DFT results

Compound & Functional & Remark & log10 of the forward rate constant in s⁻¹ at 200 °C, per site at unit coverages & log10 of the forward rate constant in s⁻¹ at 300 °C, per site at unit coverages & log10 of the forward rate constant in s⁻¹ at 400 °C, per site at unit coverages & log10(k$_{rev}$/s⁻¹) at 300 °C, per site at unit coverages \\
\hline
cyclo[CH(O)CH$_2$CH$_2$CHCHCH$_2$CH$_2$CH]_ad + O_ad → cyclo[CCH(O)CH$_2$CH$_2$CHCHCH$_2$CH$_2$]_ad + OH_ad on the (100) surface of Rh & harmonic transition-state theory on r²SCAN+rVV10//rev-vdW-DF2 & the same calculation in rev-vdW-DF2 missed its lab check on barriers & 3.4 & 5.1 & 6.3 & -0.5 \\